Simulation summary

* zinc-blende SiGe in F-43m, interstitial Zn, an ordered alloy, net spin 1 μB at charge +1 and 0 μB at charge 0: HISS (remark: such values missed their lab check) structural relaxation energy of the q = +1 state from the atomic positions of the q = 0 state 0.02 eV, SHR in charge state +1, from the geometry of charge state 0 0.60, effective phonon energy ħΩ in charge state +1, along the +1/0 configuration coordinate 28 meV, structural relaxation energy of the q = 0 state from the atomic positions of the q = +1 state 0.02 eV, SHR in charge state 0, from the geometry of charge state +1 0.58, effective phonon energy ħΩ in charge state 0, along the +1/0 configuration coordinate 27 meV
* As2Se3 in C2/m, O substitutional on Se (O_Se), on the 4i site with 3 As neighbours at a mean 2.64 Å: r²SCAN+rVV10 with HSE06 band edges (remark: unreliable, as a larger cell changes the relaxation energy greatly; this method missed its lab check on levels) relaxation energy for electron capture in charge state -1 0.67 eV
* m-HfO2, Au substitutional on Hf (Au_Hf), net spin 0 μB at charge -3 and 1 μB at charge -4: HISS (remark: it has rearranged away from the named sites; one charge is never the lowest (negative U); such values missed their lab check) structural relaxation energy of the q = -3 state from the atomic positions of the q = -4 state 2.11 eV, SHR in charge state -3, from the geometry of charge state -4 91, effective phonon energy ħΩ in charge state -3, along the -3/-4 configuration coordinate 21 meV, effective phonon energy ħΩ in charge state -4, along the -3/-4 configuration coordinate 19 meV
* β-N4Si3, Rh at an interstitial site (Rh_i), net spin 2 μB at charge +1 and 1 μB at charge 0: DD-r²SCAN (remark: such values missed their lab check) structural relaxation energy of the q = +1 state from the atomic positions of the q = 0 state 1.14 eV, SHR in charge state +1, from the geometry of charge state 0 39, effective phonon energy ħΩ in charge state +1, along the +1/0 configuration coordinate 25 meV, structural relaxation energy of the q = 0 state from the atomic positions of the q = +1 state 0.83 eV, SHR in charge state 0, from the geometry of charge state +1 31, effective phonon energy ħΩ in charge state 0, along the +1/0 configuration coordinate 21 meV
* alpha-quartz O2Si, Si self-interstitial (Si_i), net spin 1 μB at charge +3 and 0 μB at charge +2: HSE06 (remark: one charge is never the lowest (negative U); an unsure charge correction; such values missed their lab check) structural relaxation energy of the q = +3 state from the atomic positions of the q = +2 state 1.86 eV, SHR in charge state +3, from the geometry of charge state +2 44, effective phonon energy ħΩ in charge state +3, along the +3/+2 configuration coordinate 37 meV, structural relaxation energy of the q = +2 state from the atomic positions of the q = +3 state 1.77 eV, SHR in charge state +2, from the geometry of charge state +3 52, effective phonon energy ħΩ in charge state +2, along the +3/+2 configuration coordinate 29 meV
* diamond cubic Si in Fd-3m, S on Si's site next to interstitial Cl, net spin 0 μB at charge +1 and 1 μB at charge 0: r²SCAN (remark: it has rearranged away from the named sites; such values missed their lab check) structural relaxation energy of the q = +1 state from the atomic positions of the q = 0 state 0.40 eV
* wurtzite ZnO in P63mc, vacancy of O next to a vacancy of O, net spin 0 μB at charge +2 and 1 μB at charge +1: HSE06 (remark: one charge is never the lowest (negative U); from an extrapolated curve; such values missed their lab check) structural relaxation energy of the q = +1 state from the atomic positions of the q = +2 state 1.00 eV, SHR in charge state +1, from the geometry of charge state +2 57
* 4H-CSi, Au substitutional on Si (Au_Si), on the hexagonal site of Si, net spin 2 μB at charge +1 and 3 μB at charge 0: DD-r²SCAN (remark: such values missed their lab check) structural relaxation energy of the q = +1 state from the atomic positions of the q = 0 state 0.22 eV, SHR in charge state +1, from the geometry of charge state 0 3.2, effective phonon energy ħΩ in charge state +1, along the +1/0 configuration coordinate 54 meV, structural relaxation energy of the q = 0 state from the atomic positions of the q = +1 state 0.24 eV, SHR in charge state 0, from the geometry of charge state +1 3.3, effective phonon energy ħΩ in charge state 0, along the +1/0 configuration coordinate 58 meV